First-principles data

Formula & Space group & Case & Functional & Remark & Result \\
\hline
Sr$_2$Mg$_6$Sn$_3$(10$\bar{1}$0) & P$\bar{6}$2m & film thickness 22.4 Å & PBEsol & - & D(E) averaged from about 0.2 eV below to about 0.2 eV above E$_F$ 0.310 states/eV per atom \\
La$_2$ScAg(1 1 0) & P4mm & film thickness 5.0 Å & r2SCAN+SOC & - & work function Φ 2.94 eV \\
YBr$_3$ & R$\bar{3}$ & 2D sheet, number of layers: 2 & rVV10 & - & harmonic mean of the directional hole effective masses 3.563 mₑ \\
RhCu$_2$In & P4/mmm & Hg$_{\mathrm{In}}$, on 1 of 8 sublattice sites & LDA & - & D(E) averaged from about 0.4 eV below to about 0.4 eV above E$_F$ 0.305 states/eV per atom \\
K$_2$NaZnF$_6$(1 1 0) & Fm$\bar{3}$m & film thickness 5.9 Å & LDA & - & work function Φ 7.63 eV \\
avogadrite (KBF$_4$) & Pnma & (1 0 0) face, film thickness 8.6 Å & vdW-DF3-opt2 & - & calculated band gap 7.03 eV \\
Ir$_2$Pt & Cmcm & Zn$_{\mathrm{Pt}}$, on 1 of 12 sublattice sites & r2SCAN+rVV10 & doubtful: it includes the strain energy of another functional's geometry & substitution energy E$_{sub}$ -0.61 eV \\
PbCd$_5$S$_2$Se$_4$ & Cm & - & HSE06 & - & calculated largest energy gap near the Fermi level 1.534 eV; calculated energy gap between occupied and unoccupied states 1.534 eV \\
L21 FeCo$_2$Ge & - & Au$_{\mathrm{Ge}}$, on 1 of 8 sublattice sites & r2SCAN & - & lattice parameter along the a axis 5.712 Å; average distance from the impurity site to the 8 nearest atoms 2.573 Å; per-atom volume change ΔV/V$_0$ 0.424 % \\
skippenite (Bi$_2$Se$_2$Te) & R$\bar{3}$m & Br$_{\mathrm{Se}}$, on 1 of 14 sublattice sites & vdW-DF2 & doubtful: it includes the strain energy of another functional's geometry & substitution energy E$_{sub}$ -0.58 eV \\
Ta$_{10}$Nb & - & (001)-oriented film, approximately 7 Å thick, {510} in cubic notation, with vanadium replacing the outermost tantalum & r2SCAN & - & work function Φ 3.78 eV \\
Ga$_2$B$_3$P$_5$ & Cm & - & DD-r2SCANH & - & median energy of optical transitions 6.022 eV \\